Simulation summary

Formula & Symmetry & Case & Method & Remark & Result \\
\hline
B19 MoPt & - & -0.8% biaxial strain parallel to (010) & r2SCAN+SOC & - & average DOS within approximately ±0.2 eV of the Fermi level 0.685 states/eV per atom; ⟨v$_F$⟩ 3.686 10⁵ m/s; strain energy 3.919 meV per atom; avg. in-plane stress (+ = tension) -5.073 GPa \\
ordered GaP$_{0.5}$Sb$_{0.5}$ & No. 156 & uniaxial [1-100] strain of +0.5% & optB88-vdW & - & average DOS within approximately ±0.2 eV of the Fermi level 0.042 states/eV per atom \\
AsSiTe$_2$Zr$_2$ & No. 115 & +2.25% biaxial strain parallel to (001) & HSE06+D3(BJ) & doubtful: it relaxed to a cell whose proportions differ from the given one's by over 8%; without LO-TO splitting & highest phonon wavenumber at q = 0 (without LO–TO splitting) 351 cm⁻¹ \\
ordered RbSnP$_{0.5}$Sb$_{0.5}$ & No. 156 & - & DFT (PBEsol) & - & E$_{form}$ -0.32 eV per atom \\
SrLaAg2Ge2 & P-3m1 & - & vdW-DF-cx & doubtful: it relaxed to a cell whose proportions differ from the given one's by over 8% & E$_{form}$ -0.58 eV per atom \\
C$_4$PtSi$_4$Sn & No. 156 & - & DFT (PBEsol) & without LO-TO splitting & highest phonon wavenumber at q = 0 (without LO–TO splitting) 892 cm⁻¹ \\
F$_6$Li$_2$NaZn & No. 225 & - & SevenNet-0 (machine-learned potential) & - & atomic volume 13.5 Å³/atom \\
YSO & Cmce & - & BLYP & - & atomic volume 17.6 Å³/atom \\
Ba$_2$NiO$_6$Se & No. 225 & - & GAM & not the ground state & net magnetization 0.20 μB per atom \\
AgInSeTe & No. 9 & - & hybrid DFT (HSE06) & - & highest Gamma-point phonon wavenumber of the calculated cell 201.4 cm⁻¹ \\
TlMgBiBr6 & P312 & - & DFT (r2SCAN) & - & E$_{form}$ -1.28 eV per atom \\
C$_4$HfSi$_2$Ta & No. 156 & - & r2SCAN+rVV10 & - & atomic volume 12.6 Å³/atom \\